Calculated properties

Within PET-OMAD-S (machine-learned potential), Ga₂BAs₂Sb (space group P3m1) is found to have an elastic modulus C44 of 25.84 GPa, a Poisson's ratio (Hill) of 0.294, a Vickers hardness (empirical model) of 5.231 GPa, a longitudinal wave speed c_L in a polycrystal of 4.636 km/s, a polycrystalline transverse sound velocity of 2.503 km/s and an elastic Debye temperature θ_D of 300.9 K. Within r²SCAN, intermetallic Nb₈Co₃Cu (space group C222) is found to have a mean atomic volume of 15.5 Å³ per atom.